First-principles data

## ThFe2B2 (Fddd)
PBEsol, harmonic results
lowest optical phonon at Γ (negative if imaginary) by PBEsol: 89 cm⁻¹
highest phonon at Γ without the LO shift by PBEsol: 733 cm⁻¹
lowest phonon among the waves that double the cell (negative if imaginary) by PBEsol: 49 cm⁻¹
most imaginary phonon (negative, or 0 if there is none) by PBEsol: 0 cm⁻¹
top of the phonon spectrum by PBEsol: 733 cm⁻¹
mean phonon frequency by PBEsol: 333 cm⁻¹

## GaSe (Pbca)
PBEsol, harmonic results
lowest optical phonon at Γ (negative if imaginary) by PBEsol: 54 cm⁻¹
highest phonon at Γ without the LO shift by PBEsol: 287 cm⁻¹
lowest phonon among the waves that double the cell (negative if imaginary) by PBEsol: 36 cm⁻¹
most imaginary phonon (negative, or 0 if there is none) by PBEsol: 0 cm⁻¹
top of the phonon spectrum by PBEsol: 287 cm⁻¹
mean phonon frequency by PBEsol: 153 cm⁻¹
lab value: GaSe (ε, P-6m2): highest zone-centre phonon 308 cm⁻¹ (298 K, A1' mode, Raman)